Compound & System & Theory & Remark & Log10 of the zero-point-corrected forward rate per second (at 125 °C) & Log10 of the zero-point-corrected forward rate per second (at 400 °C) \\
\hline
•Si≡O3 defect near the interface of SiO₂ on Si-strained Si₀.₇₅Ge₀.₂₅(001) & 3.6 Å into the amorphous SiO2 from interface 2, total charge 0, reaction: Si-H + NH3 → Si-NH2 + H2 & HSE06 + transition-state theory with a kT/h prefactor & one path at one site in one model; an end point may not be fully relaxed; the reactants have a lower arrangement; not checked against measurements & -2.6 & 4.0 \\